Computed values

Q: What does r2SCAN+rVV10 give for the etch step H(g) → H (on the site's own Ge), with the surface's Ge-Ge (the named bond) parted (the first reaction of H• near the Ge-Ge back bond of (*Ge)2GeH2; once the site has reacted with 1 H2) on Ge(111) with a single hydrogen atom chemisorbed on each first-layer germanium atom (1.25 nm² cell) (remark: this method missed its lab check on barriers; another bond may react more easily; no saddle was found; semilocal DFT tends to lower or remove radicals' barriers)?
A: The activation barrier with respect to the path's initial configuration is 0.00 eV.

Q: What does LAK with a full core hole on r2SCAN geometries give for an O atom (neighbours Zn at 2.04 Å (which has 4 O), In at 2.11 Å (6 O), In at 2.30 Å (6 O), In at 2.36 Å (6 O)) in amorphous phase of In-Ga-Zn-O with 5:1:6 cation stoichiometry (defect-free, quenched sample 7, 1 eV broadening, energy scale calibrated to ZnO's measured peak) (remark: such values missed their lab check; a learned potential made the glass)?
A: The O K-edge absorption onset at a cross section of 0.25 Mb is 531.29 eV, the normalized first moment of the O K-edge XAS spectrum over 528–548 eV is 538.12 eV, the O K-edge XAS peak position (1st of 2 peaks) is 533.2 eV and the E_peak (O K-edge XAS, 2nd of 2 peaks) is 537.1 eV.

Q: What does DD-PBE0 on HSE06 geometries give for Ru_Al in alpha-aluminum oxide (charge 0, spin 1/2, about C3 symmetry, nucleus: Al with 6 O at 1.85 to 1.97 Å, 2.81 Å from the atom with the most spin, mean of 3 alike) (remark: the isotropic part lacks core polarization)?
A: The isotropic hyperfine parameter a for ²⁷Al is 4.52 MHz and the ²⁷Al anisotropic hyperfine constant b (A∥ = a + 2b) is 0.79 MHz.

Task: estimate the r2SCAN+rVV10 result for the etch step H2O2(g) → H2O (near the surface, with no covalent bond to it) + O (on a further Si), with the surface's Si-Si parted, and Si-H formed (the first reaction of H2O2 near the Si-Si back bond of (*Si)3Si(OH)) on Si(111) with a single hydrogen atom chemisorbed on each first-layer silicon atom (1.15 nm² cell) (remark: this method missed its lab check on barriers; another bond may react more easily).
Answer: reaction barrier measured from the adsorbed initial state 0.79 eV, saddle-point energy relative to the separated-reactant asymptote 0.33 eV and back-reaction barrier 3.62 eV

Task: estimate the r2SCAN+rVV10 result for the band of the rock of CH3 bonded to N (the 2nd highest in wavenumber of 4 such; one mode per cell) at the reacting site after the step Hf-O-H* + SiH(NMe2)3 → Hf-O-SiH(NMe2)2* + HNMe2 (earlier: HfCl4 binds at O-H and loses Cl as HCl, then H2O replaces the grafted group's Cl with OH, releasing HCl (three times)) on α-cristobalite SiO2(101) with 4.9 single silanols per nm² (1.6 nm² cell) (remark: not checked against measurements; the product may have lower forms).
Answer: infrared band strength per cell for out-of-plane polarisation 4.6 km/mol

Q: What does DFT (PBEsol) give for polar orthorhombic (Pca21) ZrO₂ with Mg on 3.12% of the cation sites and Ta on 6.25% of the cation sites (stress-free, one quasi-random Zr29Ta2MgO64 cell, uniform polarization reversal with the polar and spacer layers swapping roles) (remark: not checked against measurements)?
A: The energy of the switched state relative to the initial state, with the dopant sites unchanged is -1.1 meV per formula unit and the spontaneous polarization P_s (half the switched charge along c) is 54.1 μC/cm2.

Q: What does r2SCAN meta-GGA give for an In atom (bonded to 6 O; 3.39 Å from the defect) at an O vacancy (charge 0; the missing O was bonded to 1 In and 2 Ga; nearest metals In at 1.5 Å, Ga at 1.6 Å, Ga at 2.4 Å, Zn at 2.7 Å and In at 3.4 Å) in amorphous phase of In-Ga-Zn-O with 3:1:1 cation stoichiometry (remark: such values missed their lab check, which had only other elements; a learned potential made the glass)?
A: The quadrupole coupling constant C_Q of ¹¹⁵In is 160 MHz and the quadrupolar asymmetry is 0.41.

Q: What does r2SCAN+rVV10 give for a surface Si atom (bonded to H, Si and Ge, and to C of the adsorbate; 0.1 Å above the adsorbate-free surface's top heavy atom) beside reacted C2H2 (inserted into a surface Ge-Si bond) on Si₀.₅Ge₀.₅(100)-(2×1) with the dangling bond of every dimer atom saturated by one H (coverage 0.82 per nm²) (remark: one random arrangement of the alloy; other products may be lower)?
A: The bonded Si–H distance is 1.49 Å, the silicon–silicon bond length is 2.36 Å, the bonded Si–Ge distance is 2.40 Å and the distance from surface Si to the bonded C atom of the adsorbate is 1.87 Å.

Task: estimate the rev-vdW-DF2 result for the band of the Hf-F stretch of F bonded to Hf and Mo (the higher in wavenumber of 2 such; 2 modes per cell) at the reacting site before the step O-MoF5* + H2O → O-MoF4(OH)* + HF (earlier: MoF6 binds at O-H and loses F as HF) on hydroxylated monoclinic HfO₂(1̄11) with terminal and bridging OH densities of 2.3 and 2.3 nm⁻² respectively (1.3 nm² cell) (remark: other bonds also changed, which the equation doesn't show).
Answer: mean bond distance of the stretching bonds 2.092 Å

Q: What does r2SCAN meta-GGA give for tantalum trialuminide (TaAl₃) (I4/mmm) (D022 structure, under a constant hydrostatic pressure of 4 GPa, in shear on (001) along [010], other stresses relaxed, stress and strain counted from the hydrostatic state)?
A: The interatomic distance of the most elongated Ta-Al neighbor pair at 0% applied shear strain is 2.835 Å, the interatomic distance of the most elongated Ta-Al neighbor pair at 1.4% applied shear strain is 2.857 Å, the interatomic distance of the most elongated Ta-Al neighbor pair at 3.5% applied shear strain is 2.892 Å, the interatomic distance of the most elongated Ta-Al neighbor pair at 7% applied shear strain is 2.955 Å, the interatomic distance of the most elongated Ta-Al neighbor pair at 10.5% applied shear strain is 3.026 Å and the interatomic distance of the most elongated Ta-Al neighbor pair at 14% applied shear strain is 3.104 Å.

Task: estimate the r2SCAN+rVV10 result for the reaction N-H* + B(OEt)3 → N-B(OEt)2* + EtOH (first ligand exchange) on β-Si₃N₄(0001) functionalized with 6.0 NH₂ and 6.0 NH per square nanometer (1.50 nm² cell).
Answer: post-reaction HOMO level of the slab relative to E_vac (any gaseous by-product removed) -4.39 eV, E_LUMO − E_vac of the slab after reaction, with any gaseous byproduct removed -0.64 eV and reaction-induced change in the cell's outward surface dipole, with any gaseous byproduct removed, relative to the surface before the step -0.12 e Å

Q: What does r2SCAN+rVV10 give for one N2 molecule in non-crystalline La₂Si₂O₇ (at one cell's lowest site, centred 2.74 Å from the nearest atom of the undisturbed glass, closest contact N to O 2.70 Å) (remark: not checked against measurements; a learned potential made the glass)?
A: The solution energy (relative to the free gas, negative if bound) is -0.24 eV and the ΔZPE of dissolution is 0.05 eV.